Calculations on (dimethylamino)trimethylsilane adsorbed on amorphous Al2O3 with 7.2 F per nm² (1.11 nm² cell) with transition-state theory on r²SCAN+rVV10 (remark: not checked against measurements; one patch of a glass that a learned potential made; the slab has a lower form) yield a Arrhenius activation energy of molecular desorption (250 °C) of 1.74 eV, a log10 of the prefactor of molecular desorption in s⁻¹ (250 °C) of 19.8, a log10 of the rate constant of molecular desorption in s⁻¹ (150 °C) of -1.0, a log10 of the rate constant of molecular desorption in s⁻¹ (250 °C) of 3.0, a log10 of the rate constant of molecular desorption in s⁻¹ (350 °C) of 5.7 and a log10 of the rate constant of molecular desorption in s⁻¹ (450 °C) of 7.6.